Calculated properties

gas-phase dissociation HfCl3(NEt2) → HfCl2(NEt2) + Cl by B2GP-PLYP-D3(BJ)//ωB97X-D3(BJ) (remark: not checked against measurements) → dissociation energy at 0 K 5.38 eV